Relaxed structures from a DFT study of As on Ga's site near the interface of Al2O3 on As-terminated GaAs(001)

They can include metastable forms and reference structures, such as a clean host or a free molecule. Learned potentials proposed many of the starting structures, and made any amorphous part.

A periodic cell (Al56As57Ga47H4O78), relaxed in r2SCAN:
242
Lattice="11.3358 0 0 0 11.3358 0 -0.0883 -0.3394 31.3893" pbc="T T T"
As 9.591 3.473 0.059
As 3.642 3.507 0.256
As 1.112 6.488 0.27
As 0.853 0.375 0.39
H 0.003 5.467 0.474
As 7.317 7.268 0.461
As 10.293 10.004 0.583
As 4.824 10.086 0.747
As 6.604 0.523 0.954
As 4.959 7.576 0.977
Ga 8.508 5.221 1.492
Ga 11.105 2.48 1.646
Ga 2.619 5.17 1.722
Ga 5.356 2.603 1.751
Ga 0.013 8.025 1.802
Ga 2.714 10.991 1.932
Ga 8.542 10.815 2.214
As 7.045 3.889 3.042
As 4.15 6.619 3.119
As 9.796 6.678 3.137
As 1.255 3.78 3.186
As 4.129 1.11 3.306
As 9.911 1.116 3.314
As 6.965 9.353 3.282
As 1.393 9.451 3.263
Ga 5.7 5.294 4.546
Ga 8.413 2.523 4.623
Ga 11.236 5.282 4.565
Ga 5.703 10.947 4.617
Ga 2.707 2.498 4.69
Ga 2.838 8.095 4.657
Ga 8.464 8.121 4.672
Ga 11.319 10.956 4.667
As 7.031 1.085 6.048
As 4.21 3.93 5.999
As 1.379 6.659 6.005
As 4.231 9.561 6.037
As 1.37 1.031 6.103
As 9.845 3.908 6.052
As 7.048 6.685 6.06
As 9.91 9.525 6.064
Ga 5.613 2.505 7.442
Ga 0 8.112 7.446
Ga 8.47 10.974 7.443
Ga 11.26 2.46 7.466
Ga 2.798 5.298 7.468
Ga 8.447 5.293 7.497
Ga 5.629 8.13 7.452
Ga 2.811 10.951 7.491
As 9.864 1.045 8.894
As 4.228 1.07 8.871
As 1.369 3.87 8.871
As 7.026 3.881 8.897
As 4.207 6.733 8.881
As 9.893 6.724 8.867
As 1.387 9.521 8.884
As 7.053 9.552 8.865
Ga 2.798 2.466 10.298
Ga 8.445 2.466 10.309
Ga 5.633 5.33 10.297
Ga 11.285 5.293 10.286
Ga 2.798 8.132 10.323
Ga 8.474 8.135 10.287
Ga 11.288 10.931 10.286
Ga 5.66 10.999 10.286
As 1.379 1.012 11.675
As 4.217 3.922 11.699
As 9.828 3.925 11.71
As 1.372 6.685 11.715
As 7.072 6.72 11.727
As 9.858 9.54 11.732
As 4.228 9.59 11.686
As 7.074 1.047 11.751
Ga 11.241 2.43 13.008
Ga 5.676 2.549 13.101
Ga 11.25 8.066 13.111
Ga 5.672 8.201 13.076
Ga 2.824 10.986 13.137
Ga 2.791 5.293 13.161
Ga 8.437 5.312 13.238
Ga 8.482 10.96 13.21
As 1.345 3.751 14.432
As 9.941 1.075 14.54
As 4.249 1.172 14.48
As 4.278 6.796 14.498
As 1.37 9.475 14.459
As 7.025 9.525 14.614
As 7.024 3.873 14.681
As 9.895 6.71 14.666
Ga 11.218 5.019 15.905
Ga 2.82 8.162 15.92
Ga 0.102 10.961 15.9
Ga 5.651 11.119 15.902
Ga 2.788 2.479 15.984
Ga 5.477 5.295 16.021
Ga 8.525 2.418 16.08
Ga 8.527 8.209 16.118
As 1.91 6.045 17.013
As 9.569 10.132 17.14
As 3.694 10.186 17.154
As 1.843 0.599 17.393
As 3.692 4.324 17.435
As 7.033 1.008 17.543
As 10.114 3.577 17.504
As 7.04 6.68 17.5
H 5.935 2.094 17.719
H 1.424 6.268 18.433
Al 8.697 5.211 18.584
Al 10.044 9.844 19.406
Al 4.249 10.264 19.497
O 9.74 6.118 19.679
Al 6.404 7.397 19.719
O 10.91 8.333 19.954
O 5.08 8.738 20.018
O 5.312 0.292 20.092
O 8.418 10.14 20.121
O 8.186 4.348 20.153
O 2.248 7.504 20.225
O 2.583 10.318 20.176
Al 7.273 0.132 20.276
O 2.732 1.995 20.257
Al 1.484 0.576 20.396
O 5.481 3.252 20.418
O 5.137 6.261 20.448
Al 1.2 9.081 20.386
O 0.067 10.659 20.405
O 8.258 1.609 20.557
Al 4.446 1.799 20.57
O 0.264 1.968 20.599
O 0.36 4.638 20.612
Al 3.953 7.558 20.703
Al 7.246 3.075 20.811
O 2.848 4.692 20.796
Al 1.553 5.921 20.764
O 7.754 7.751 20.788
Al 1.54 3.275 20.926
Al 9.892 4.764 20.913
Al 9.601 7.427 20.908
Al 4.598 4.703 21.128
Al 9.989 1.667 21.275
Al 7.882 9.246 21.856
O 9.702 3.276 22.06
O 9.616 8.908 22.147
O 7.21 10.927 22.115
O 9.746 6.064 22.163
O 1.074 9.063 22.163
O 1.781 0.623 22.273
O 4.405 1.703 22.342
O 3.777 7.721 22.438
Al 10.943 10.132 22.377
O 10.146 0.411 22.49
O 1.334 6.377 22.489
O 7.014 2.916 22.591
O 4.853 4.54 22.847
O 1.493 3.451 22.872
Al 3.41 0.392 23.015
Al 2.081 7.919 23.008
O 4.155 10.247 22.956
O 6.696 8.529 23.167
Al 4.953 8.811 23.264
Al 5.453 2.611 23.444
Al 8.577 3.07 23.411
Al 1.357 1.807 23.555
Al 7.519 0.231 23.747
Al 1.319 5.067 23.68
Al 9.543 5.949 23.885
O 8.644 1.557 24.228
O 11.218 10.347 24.182
O 6.022 0.947 24.369
O 8.505 4.521 24.36
Al 10.057 0.422 24.522
O 2.749 1.137 24.491
O 8.759 7.401 24.461
O -0.026 1.82 24.588
Al 4.606 5.067 24.58
O 11.11 5.381 24.63
O 2.762 5.613 24.577
O 8.664 10.423 24.564
O 2.07 8.495 24.662
Al 6.75 7.674 24.824
O 4.951 3.329 24.944
O 4.939 8.246 24.938
O 6.295 5.94 25.019
Al 9.123 8.897 25.346
Al 0.79 9.531 25.39
Al 7.512 4.898 25.828
Al 3.496 9.012 25.798
Al 5.622 0.376 26.004
O 4.26 10.605 25.955
Al 2.864 0.557 26.182
O 7.583 8.52 26.282
O 10.739 8.762 26.286
Al -0.001 2.011 26.364
Al 2.731 6.041 26.366
O 1.917 10.361 26.391
O 10.324 0.539 26.49
O 4.152 5.052 26.478
Al 10.834 5.13 26.457
O 9.003 5.632 26.605
Al 4.733 3.398 26.722
O 4.467 1.528 26.841
O 1.718 1.889 26.812
O 6.994 0.066 26.944
O 10.63 3.483 26.947
O 6.566 3.84 26.95
O 3.158 7.691 26.948
O 1.136 5.63 26.96
Al 7.727 8.43 28.014
Al 11.131 8.706 28.103
Al 10.352 0.351 28.257
O 3.753 3.168 28.422
Al 8.853 5.656 28.382
O 7.474 6.763 28.546
Al 1.739 2.382 28.561
O 9.426 8.648 28.625
Al 6.95 0.166 28.661
O 11.218 1.799 28.736
Al 6.824 3.581 28.724
O 10.557 5.522 28.695
O 1.048 7.637 28.683
Al 2.974 7.723 28.741
O 0.203 10.366 28.657
Al 4.445 1.416 28.755
O 8.497 4.021 28.866
Al 1.055 5.757 28.908
O 5.148 -0.217 29.012
O 6.24 1.948 28.993
O 8.825 0.076 29.101
O 2.662 0.9 29.065
Al 10.556 3.553 29.084
O 1.078 3.915 29.148
O 2.924 5.919 29.067
O 4.89 7.835 29.183
O 7.147 9.574 29.251
O 5.666 4.869 29.361
O 2.949 9.44 29.362
Al 3.909 4.508 29.638
Al 1.755 10.756 29.558
Al 6.094 6.577 29.714
Al 4.758 9.561 29.718
Al 8.844 9.812 29.943
H 6.863 0.36 30.874

A periodic cell (Al56As57Ga47H4O78, charge +1, net moment 1 μB), relaxed in r2SCAN:
242
Lattice="11.3358 0 0 0 11.3358 0 -0.0883 -0.3394 31.3893" pbc="T T T"
As 9.613 3.474 0.065
As 3.638 3.551 0.268
As 1.122 6.543 0.278
As 7.619 7.365 0.316
As 0.892 0.411 0.376
H 0.035 5.501 0.489
As 10.341 10.026 0.533
As 4.922 10.295 0.703
As 6.641 0.718 0.902
Ga 8.602 5.271 1.463
Ga 11.143 2.505 1.637
Ga 2.645 5.237 1.708
Ga 5.372 2.744 1.774
Ga 0.044 8.071 1.823
As 5.837 8.226 1.796
Ga 2.731 11.048 1.925
Ga 8.602 10.971 2.028
As 7.064 3.993 3.047
As 9.856 6.676 3.142
As 1.282 3.819 3.183
As 4.102 6.605 3.216
As 9.929 1.149 3.323
As 4.125 1.19 3.282
As 1.437 9.48 3.27
As 7.135 9.545 3.397
Ga 8.393 2.559 4.605
Ga 5.637 5.282 4.592
Ga 11.253 5.271 4.6
Ga 2.691 2.526 4.712
Ga 8.515 7.998 4.711
Ga 2.803 8.063 4.7
Ga -0.012 10.955 4.663
Ga 5.547 11.03 4.666
As 7.027 1.085 6.027
As 9.887 9.531 6.047
As 1.353 1.039 6.104
As 4.194 3.912 6.051
As 9.829 3.909 6.058
As 1.343 6.659 6.056
As 7.004 6.679 6.08
As 4.191 9.549 6.062
Ga 8.454 10.975 7.45
Ga 5.596 2.48 7.468
Ga 11.247 2.466 7.479
Ga 2.784 5.302 7.502
Ga 8.431 5.291 7.511
Ga 11.292 8.109 7.473
Ga 5.622 8.151 7.486
Ga 2.781 10.963 7.513
As 9.85 1.045 8.893
As 4.21 1.06 8.891
As 1.352 3.87 8.886
As 7.011 3.873 8.898
As 4.197 6.742 8.893
As 9.862 6.722 8.886
As 1.359 9.522 8.888
As 7.046 9.565 8.881
Ga 2.783 2.468 10.316
Ga 8.433 2.465 10.319
Ga 5.621 5.328 10.306
Ga 11.268 5.294 10.302
Ga 2.778 8.137 10.333
Ga 8.455 8.136 10.311
Ga 11.271 10.933 10.299
Ga 5.644 11 10.311
As 1.364 1.012 11.681
As 4.205 3.924 11.704
As 9.813 3.924 11.716
As 1.359 6.687 11.72
As 7.054 6.717 11.735
As 9.845 9.541 11.74
As 4.211 9.588 11.695
As 7.062 1.051 11.759
Ga 11.229 2.432 13.015
Ga 5.665 2.553 13.109
Ga 11.24 8.068 13.12
Ga 5.655 8.199 13.086
Ga 2.811 10.988 13.148
Ga 2.78 5.296 13.169
Ga 8.425 5.312 13.248
Ga 8.47 10.962 13.22
As 1.337 3.751 14.432
As 9.932 1.076 14.541
As 4.239 1.174 14.482
As 4.265 6.795 14.504
As 1.361 9.475 14.462
As 7.015 9.524 14.614
As 7.013 3.874 14.686
As 9.886 6.71 14.666
Ga 11.211 5.019 15.905
Ga 2.81 8.163 15.927
Ga 0.094 10.961 15.901
Ga 5.643 11.12 15.902
Ga 2.779 2.482 15.988
Ga 5.469 5.297 16.027
Ga 8.518 2.418 16.082
Ga 8.52 8.209 16.12
As 1.899 6.049 17.013
As 9.558 10.135 17.136
As 3.688 10.187 17.15
As 1.835 0.599 17.391
As 3.681 4.327 17.437
As 7.026 1.01 17.538
As 10.114 3.572 17.499
As 7.039 6.678 17.493
H 5.928 2.096 17.714
H 1.405 6.273 18.43
Al 8.7 5.212 18.574
Al 10.051 9.846 19.4
Al 4.255 10.265 19.492
O 9.749 6.119 19.663
Al 6.412 7.399 19.712
O 10.921 8.335 19.944
O 5.088 8.74 20.011
O 5.318 0.293 20.085
O 8.194 4.351 20.143
O 8.425 10.143 20.114
O 2.739 1.994 20.246
O 2.258 7.506 20.216
O 2.591 10.32 20.171
Al 7.279 0.135 20.268
Al 1.492 0.577 20.389
O 5.489 3.254 20.408
O 5.146 6.263 20.441
Al 1.21 9.081 20.38
O 0.073 10.66 20.402
O 8.266 1.611 20.548
Al 4.454 1.801 20.56
O 0.272 1.969 20.591
O 0.37 4.639 20.599
Al 3.962 7.558 20.694
Al 7.255 3.078 20.8
O 2.857 4.693 20.787
Al 1.563 5.923 20.752
O 7.765 7.753 20.776
Al 1.549 3.276 20.911
Al 9.903 4.764 20.898
Al 9.611 7.427 20.894
Al 4.606 4.704 21.117
Al 9.996 1.669 21.266
Al 7.894 9.249 21.841
O 9.711 3.279 22.05
O 9.76 6.065 22.146
O 9.626 8.91 22.137
O 7.216 10.929 22.104
O 1.085 9.065 22.158
O 1.789 0.622 22.267
O 4.411 1.709 22.334
O 3.788 7.724 22.431
Al 10.954 10.133 22.366
O 10.157 0.414 22.485
O 1.349 6.38 22.48
O 7.023 2.924 22.58
O 4.859 4.538 22.838
O 1.505 3.451 22.861
Al 3.419 0.397 23.007
Al 2.094 7.922 23.002
O 4.156 10.248 22.969
O 6.707 8.531 23.154
Al 4.964 8.814 23.253
Al 5.46 2.624 23.428
Al 8.585 3.075 23.399
Al 1.363 1.809 23.542
Al 7.525 0.237 23.732
Al 1.341 5.066 23.662
Al 9.561 5.949 23.865
O 8.651 1.562 24.219
O 11.223 10.343 24.176
O 6.026 0.951 24.35
O 8.525 4.523 24.357
O 8.779 7.398 24.447
Al 10.062 0.423 24.502
O 2.754 1.144 24.486
O 8.672 10.428 24.55
O -0.019 1.819 24.581
Al 4.625 5.074 24.57
O 11.129 5.375 24.613
O 2.778 5.616 24.569
O 2.083 8.486 24.665
Al 6.766 7.676 24.802
O 4.984 3.341 24.94
O 4.952 8.245 24.929
O 6.313 5.944 25.01
Al 9.143 8.902 25.319
Al 0.803 9.532 25.381
Al 7.532 4.908 25.82
Al 3.514 9.01 25.791
Al 5.629 0.38 25.98
O 4.268 10.606 25.956
Al 2.871 0.557 26.171
Al 0.004 2.007 26.349
O 7.598 8.523 26.255
O 10.753 8.763 26.28
Al 10.856 5.123 26.422
Al 2.747 6.053 26.352
O 1.924 10.361 26.39
O 10.329 0.544 26.497
O 4.164 5.06 26.476
O 9.035 5.632 26.603
Al 4.756 3.409 26.712
O 4.479 1.535 26.824
O 1.718 1.879 26.82
O 7.01 0.074 26.911
O 10.658 3.485 26.957
O 6.583 3.866 26.958
O 1.147 5.641 26.953
O 3.193 7.696 26.963
Al 7.744 8.415 27.977
Al 11.147 8.709 28.091
Al 10.358 0.344 28.263
O 3.811 3.178 28.42
Al 8.88 5.659 28.377
O 7.477 6.751 28.518
Al 6.97 0.176 28.621
Al 1.719 2.364 28.565
O 9.434 8.635 28.606
Al 4.469 1.423 28.724
Al 6.845 3.591 28.724
O 10.576 5.522 28.728
O 1.066 7.643 28.684
O 0.223 10.365 28.663
O 11.215 1.795 28.764
Al 2.983 7.725 28.755
O 8.52 4.025 28.871
Al 1.069 5.755 28.886
O 5.176 -0.209 28.989
O 6.27 1.951 28.977
O 8.823 0.039 29.098
O 2.687 0.912 29.066
Al 10.567 3.563 29.076
O 1.097 3.913 29.147
O 2.932 5.92 29.082
O 7.122 9.543 29.218
O 4.882 7.796 29.298
O 5.702 4.88 29.418
O 2.996 9.447 29.375
Al 1.79 10.757 29.539
Al 3.931 4.512 29.624
Al 6.144 6.586 29.736
Al 4.829 9.559 29.698
Al 8.825 9.759 29.933
H 6.955 0.538 30.843

A periodic cell (Al56As57Ga47H4O78, charge +2), relaxed in r2SCAN:
242
Lattice="11.3358 0 0 0 11.3358 0 -0.0883 -0.3394 31.3893" pbc="T T T"
As 9.613 3.482 0.067
As 3.628 3.546 0.256
As 1.114 6.568 0.265
As 0.878 0.41 0.367
As 7.479 7.294 0.402
H 0.049 5.504 0.49
As 10.327 10.03 0.543
As 4.857 10.186 0.742
As 6.581 0.617 0.945
Ga 8.578 5.225 1.502
Ga 11.16 2.538 1.637
Ga 2.663 5.269 1.651
Ga 5.342 2.714 1.766
Ga 0.026 8.068 1.827
As 5.864 8.239 1.93
Ga 2.672 11.041 1.96
Ga 8.612 10.971 2.057
As 7.051 3.95 3.045
As 4.185 6.726 3.131
As 9.844 6.673 3.143
As 1.318 3.864 3.184
As 4.103 1.179 3.285
As 9.943 1.175 3.327
As 1.396 9.48 3.291
As 7.173 9.573 3.494
Ga 8.409 2.568 4.625
Ga 5.685 5.314 4.573
Ga 11.267 5.294 4.602
Ga 2.699 2.548 4.719
Ga 2.826 8.13 4.705
Ga 11.319 10.982 4.685
Ga 5.54 11.069 4.707
Ga 8.557 7.986 4.76
As 7.043 1.11 6.044
As 4.205 3.96 6.021
As 1.381 6.678 6.034
As 1.362 1.065 6.109
As 9.847 3.929 6.059
As 7.018 6.688 6.097
As 4.205 9.577 6.089
As 9.901 9.555 6.069
Ga 5.612 2.527 7.464
Ga 11.257 2.486 7.491
Ga 2.798 5.323 7.507
Ga 8.453 5.3 7.528
Ga -0.008 8.132 7.474
Ga 5.631 8.163 7.506
Ga 2.786 10.996 7.532
Ga 8.46 10.99 7.476
As 4.225 1.098 8.883
As 9.862 1.065 8.899
As 1.365 3.89 8.885
As 7.026 3.894 8.907
As 9.888 6.742 8.878
As 4.206 6.757 8.9
As 1.376 9.544 8.896
As 7.054 9.578 8.891
Ga 2.795 2.49 10.322
Ga 8.444 2.48 10.331
Ga 5.632 5.347 10.318
Ga 11.283 5.312 10.307
Ga 2.789 8.155 10.345
Ga 8.475 8.151 10.315
Ga 5.652 11.027 10.313
Ga 11.28 10.951 10.309
As 1.376 1.031 11.679
As 4.216 3.942 11.706
As 9.825 3.943 11.714
As 1.37 6.703 11.722
As 7.07 6.735 11.734
As 4.221 9.611 11.692
As 9.856 9.557 11.741
As 7.071 1.066 11.761
Ga 11.238 2.447 13.016
Ga 5.673 2.568 13.113
Ga 11.249 8.081 13.123
Ga 5.667 8.218 13.084
Ga 2.79 5.311 13.174
Ga 2.818 11.005 13.151
Ga 8.478 10.974 13.224
Ga 8.435 5.327 13.252
As 1.347 3.764 14.429
As 9.941 1.088 14.536
As 4.246 1.189 14.48
As 4.276 6.812 14.497
As 1.369 9.489 14.458
As 7.024 9.537 14.612
As 7.023 3.888 14.683
As 9.895 6.724 14.666
Ga 11.218 5.029 15.903
Ga 2.818 8.176 15.922
Ga 0.101 10.972 15.9
Ga 5.65 11.132 15.898
Ga 2.786 2.494 15.99
Ga 5.477 5.312 16.022
Ga 8.525 2.427 16.078
Ga 8.527 8.22 16.121
As 1.906 6.062 17.003
As 9.562 10.149 17.13
As 3.695 10.197 17.141
As 1.841 0.609 17.387
As 3.69 4.342 17.431
As 7.032 1.02 17.531
As 10.125 3.577 17.491
As 7.045 6.685 17.485
H 5.935 2.106 17.706
H 1.414 6.291 18.419
Al 8.701 5.209 18.564
Al 10.049 9.845 19.393
Al 4.255 10.259 19.484
O 9.748 6.115 19.655
Al 6.41 7.395 19.706
O 10.918 8.333 19.936
O 5.085 8.734 20.005
O 5.32 0.285 20.078
O 8.193 4.343 20.131
O 8.423 10.137 20.109
O 2.739 1.99 20.238
O 2.255 7.503 20.21
O 2.59 10.316 20.161
Al 7.276 0.127 20.267
Al 1.491 0.572 20.379
O 5.486 3.246 20.402
O 5.146 6.256 20.434
Al 1.209 9.077 20.372
O 0.071 10.657 20.397
O 8.263 1.603 20.544
Al 4.452 1.792 20.552
O 0.271 1.964 20.584
O 0.368 4.635 20.591
Al 1.559 5.919 20.742
Al 3.96 7.55 20.686
Al 7.253 3.071 20.79
O 2.854 4.69 20.778
O 7.763 7.747 20.771
Al 1.547 3.272 20.898
Al 9.9 4.758 20.886
Al 9.609 7.423 20.883
Al 4.603 4.697 21.106
Al 9.995 1.663 21.257
Al 7.892 9.24 21.835
O 9.709 3.273 22.042
O 9.754 6.059 22.135
O 9.624 8.902 22.135
O 7.211 10.917 22.102
O 1.084 9.062 22.151
O 1.786 0.613 22.257
O 4.409 1.693 22.327
O 3.788 7.713 22.424
Al 10.951 10.127 22.355
O 10.152 0.408 22.48
O 1.345 6.376 22.471
O 7.019 2.916 22.573
O 1.504 3.443 22.85
O 4.853 4.525 22.83
Al 3.414 0.385 23
Al 2.093 7.919 22.991
O 4.145 10.232 22.991
O 6.708 8.519 23.155
Al 4.965 8.8 23.247
Al 5.454 2.617 23.415
Al 8.582 3.064 23.389
Al 1.36 1.801 23.526
Al 1.336 5.057 23.643
Al 7.519 0.227 23.728
Al 9.552 5.941 23.85
O 8.644 1.553 24.214
O 11.219 10.339 24.169
O 6.021 0.938 24.351
O 8.525 4.511 24.354
Al 10.057 0.416 24.484
O 2.746 1.132 24.48
O 8.77 7.383 24.451
O -0.023 1.817 24.566
Al 4.617 5.06 24.558
O 11.121 5.363 24.598
O 2.771 5.603 24.561
O 8.665 10.42 24.555
O 2.079 8.478 24.659
Al 6.763 7.659 24.8
O 4.975 3.327 24.932
O 4.953 8.228 24.925
O 6.304 5.927 25.009
Al 9.133 8.891 25.319
Al 0.798 9.524 25.371
Al 7.525 4.889 25.809
Al 3.514 8.99 25.775
Al 5.618 0.36 25.972
O 4.253 10.589 25.963
Al 2.857 0.539 26.161
Al 0.005 2.006 26.327
Al 2.735 6.04 26.336
O 7.597 8.495 26.272
O 10.746 8.756 26.274
Al 10.846 5.11 26.395
O 1.902 10.354 26.398
O 10.326 0.55 26.494
O 4.148 5.042 26.477
O 9.024 5.614 26.609
Al 4.745 3.391 26.698
O 4.475 1.517 26.825
O 1.712 1.868 26.817
O 6.984 0.042 26.922
O 1.13 5.638 26.945
O 10.664 3.479 26.963
O 6.575 3.848 26.952
O 3.184 7.682 26.955
Al 7.748 8.402 27.995
Al 11.143 8.71 28.075
Al 10.357 0.356 28.253
O 3.791 3.157 28.414
Al 8.878 5.633 28.378
Al 6.96 0.172 28.627
Al 1.722 2.359 28.556
O 7.502 6.747 28.592
O 9.438 8.642 28.615
Al 4.46 1.405 28.717
Al 6.837 3.571 28.712
O 1.057 7.64 28.674
Al 2.966 7.717 28.739
O 0.209 10.364 28.666
O 11.217 1.792 28.784
O 10.567 5.508 28.754
O 8.511 4.002 28.876
Al 1.058 5.749 28.864
O 5.168 -0.222 29.033
O 6.26 1.935 28.985
O 8.817 0.06 29.091
O 2.68 0.902 29.071
Al 10.577 3.556 29.063
O 1.104 3.91 29.144
O 2.921 5.916 29.082
O 7.132 9.535 29.242
O 4.879 7.783 29.28
O 5.686 4.861 29.402
O 2.991 9.434 29.383
Al 1.781 10.746 29.523
Al 3.914 4.499 29.599
Al 6.111 6.561 29.732
Al 4.822 9.532 29.696
Al 8.842 9.79 29.912
H 6.893 0.353 30.879

A periodic cell (Al56As57Ga47H4O78, charge +2), relaxed in r2SCAN:
242
Lattice="11.3358 0 0 0 11.3358 0 -0.0883 -0.3394 31.3893" pbc="T T T"
H 8.209 2.147 0.067
As 10.227 4.139 0.182
As 7.152 1.087 0.312
As 3.679 3.623 0.306
As 0.87 0.408 0.388
H 11.313 5.184 0.395
As 7.368 7.323 0.425
As 2.174 7.484 0.43
As 10.348 10.04 0.6
As 3.922 9.259 0.784
Ga 5.581 2.605 1.552
Ga 8.555 5.417 1.638
Ga 0 2.545 1.712
Ga 2.951 5.451 1.712
Ga 0.275 8.241 1.876
Ga 8.554 11.202 1.9
As 5.745 8.165 2.021
Ga 2.644 11.015 2.029
As 7.095 3.971 3.034
As 4.238 1.182 3.115
As 1.444 4.012 3.138
As 10.006 6.801 3.099
As 9.971 1.238 3.308
As 7.15 9.714 3.33
As 4.311 6.698 3.388
As 1.382 9.63 3.507
Ga 2.853 2.599 4.588
Ga 8.476 2.643 4.615
Ga -0.001 5.352 4.6
Ga 8.612 8.162 4.635
Ga 5.839 5.303 4.685
Ga 5.587 11.133 4.654
Ga 2.87 8.213 4.794
Ga 11.314 11.136 4.787
As 7.09 1.167 6.018
As 4.285 3.963 6.033
As 1.472 1.202 6.079
As 9.913 3.998 6.054
As 1.422 6.728 6.062
As 7.165 6.802 6.066
As 9.903 9.649 6.086
As 4.29 9.665 6.106
Ga 0.004 2.57 7.484
Ga 5.673 2.551 7.479
Ga 2.859 5.352 7.5
Ga 8.538 5.387 7.523
Ga 0.015 8.197 7.468
Ga 5.715 8.223 7.491
Ga 2.843 11.08 7.518
Ga 8.471 11.064 7.492
As 4.278 1.146 8.904
As 9.921 1.133 8.875
As 1.423 3.954 8.905
As 7.088 3.963 8.882
As 4.271 6.806 8.871
As 9.946 6.807 8.901
As 1.419 9.616 8.868
As 7.095 9.637 8.912
Ga 2.84 2.537 10.332
Ga 8.495 2.541 10.312
Ga -0.001 5.369 10.322
Ga 5.68 5.392 10.305
Ga 2.833 8.206 10.312
Ga 8.513 8.203 10.325
Ga -0.018 11.005 10.294
Ga 5.685 11.067 10.333
As 1.411 1.074 11.677
As 4.261 3.992 11.704
As 9.866 3.991 11.716
As 1.42 6.762 11.719
As 7.105 6.778 11.733
As 4.248 9.648 11.694
As 9.899 9.609 11.737
As 7.119 1.12 11.75
Ga 11.267 2.482 13.015
Ga 5.708 2.605 13.108
Ga 11.28 8.125 13.119
Ga 5.691 8.25 13.082
Ga 2.825 5.353 13.17
Ga 2.839 11.038 13.15
Ga 8.51 11.016 13.217
Ga 8.463 5.364 13.251
As 1.376 3.802 14.423
As 9.968 1.121 14.537
As 4.272 1.223 14.471
As 4.302 6.846 14.5
As 1.39 9.525 14.462
As 7.048 9.574 14.603
As 7.049 3.922 14.681
As 9.922 6.761 14.662
Ga 5.67 -0.171 15.892
Ga 11.236 5.057 15.896
Ga 2.837 8.205 15.921
Ga 0.117 11.002 15.906
Ga 2.807 2.521 15.985
Ga 5.494 5.337 16.019
Ga 8.538 2.448 16.075
Ga 8.542 8.251 16.118
As 1.923 6.085 16.999
As 3.712 10.223 17.133
As 9.571 10.18 17.133
As 1.859 0.635 17.388
As 3.708 4.367 17.43
As 7.035 1.051 17.532
As 10.141 3.595 17.481
As 7.049 6.703 17.483
H 5.935 2.137 17.692
H 1.424 6.304 18.415
Al 8.682 5.195 18.55
Al 10.02 9.831 19.396
Al 4.231 10.232 19.481
O 9.716 6.097 19.652
Al 6.376 7.37 19.708
O 10.88 8.316 19.939
O 5.047 8.703 20.007
O 5.304 0.251 20.083
O 8.166 4.306 20.112
O 8.391 10.105 20.114
O 2.223 7.481 20.214
O 2.562 10.292 20.157
Al 7.25 0.094 20.288
O 2.718 1.964 20.261
Al 1.467 0.547 20.389
O 5.457 3.21 20.407
O 5.117 6.225 20.44
Al 1.177 9.054 20.373
O 0.044 10.635 20.402
O 8.239 1.568 20.552
Al 4.432 1.752 20.567
O 0.244 1.936 20.588
O 0.332 4.607 20.591
Al 1.522 5.895 20.733
Al 3.928 7.518 20.694
Al 7.226 3.037 20.785
O 2.819 4.667 20.779
O 7.718 7.72 20.787
Al 1.516 3.246 20.901
Al 9.863 4.73 20.875
Al 9.568 7.403 20.878
Al 4.57 4.662 21.103
Al 9.969 1.631 21.262
Al 7.849 9.202 21.86
O 9.674 3.244 22.041
O 9.693 6.033 22.119
O 9.584 8.869 22.145
O 7.177 10.883 22.12
O 1.052 9.037 22.152
O 1.756 0.581 22.265
O 4.403 1.625 22.342
O 3.75 7.67 22.433
Al 10.915 10.092 22.358
O 10.12 0.374 22.485
O 1.293 6.352 22.46
O 6.985 2.858 22.573
O 1.467 3.41 22.848
O 4.818 4.464 22.827
Al 3.377 0.343 23.013
Al 2.051 7.885 22.992
O 4.086 10.182 23.019
O 6.657 8.488 23.185
Al 4.913 8.755 23.277
Al 5.426 2.57 23.427
Al 8.548 3.02 23.384
Al 1.33 1.77 23.533
Al 1.282 5.028 23.624
Al 7.477 0.185 23.752
Al 9.471 5.915 23.822
O 8.612 1.515 24.22
O 11.174 10.296 24.171
O 8.458 4.476 24.336
O 6.005 0.875 24.438
Al 10.022 0.375 24.487
O 2.718 1.105 24.486
Al 4.564 5.005 24.548
O 11.041 5.323 24.549
O 2.732 5.567 24.529
O 8.708 7.346 24.468
O -0.058 1.781 24.566
O 8.617 10.383 24.585
O 2.022 8.418 24.668
Al 6.699 7.626 24.835
O 4.935 3.275 24.938
O 6.236 5.888 25.005
O 4.891 8.188 24.956
Al 9.073 8.849 25.347
Al 0.744 9.473 25.372
Al 7.449 4.84 25.789
Al 3.447 8.963 25.809
O 4.223 10.545 26.006
Al 5.61 0.293 26.075
Al 2.833 0.498 26.162
Al -0.036 1.954 26.328
Al 10.744 5.072 26.323
Al 2.696 6.016 26.296
O 7.545 8.455 26.308
O 10.691 8.714 26.285
O 1.868 10.312 26.372
O 10.281 0.503 26.478
O 4.08 4.982 26.462
O 8.935 5.554 26.6
Al 4.686 3.334 26.704
O 1.672 1.831 26.803
O 1.057 5.59 26.825
O 4.426 1.468 26.869
O 10.592 3.444 26.92
O 6.524 3.804 26.95
O 3.096 7.639 26.97
O 6.868 -0.043 27.157
Al 7.684 8.415 28.046
Al 11.071 8.667 28.089
Al 10.298 0.309 28.239
O 3.669 3.114 28.423
Al 8.799 5.599 28.371
Al 1.729 2.361 28.524
O 7.449 6.73 28.617
O 0.158 10.327 28.649
O 11.144 1.774 28.741
Al 6.775 3.54 28.708
O 10.509 5.477 28.677
Al 0.998 5.675 28.657
O 0.951 7.541 28.669
O 9.387 8.608 28.651
Al 4.395 1.354 28.775
Al 2.861 7.658 28.771
Al 6.876 0.108 28.894
Al 10.519 3.523 28.911
O 8.473 3.945 28.908
O 6.14 1.942 29.014
O 2.813 5.832 29.003
O 8.819 0.014 29.132
O 2.606 0.885 29.084
O 1.023 3.892 29.068
O 5.056 -0.261 29.273
O 4.787 7.755 29.273
O 2.859 9.417 29.299
O 5.621 4.848 29.357
O 7.109 9.492 29.351
Al 1.694 10.744 29.516
Al 3.852 4.472 29.589
Al 6.033 6.545 29.732
Al 4.611 9.47 29.817
Al 8.822 9.767 29.979
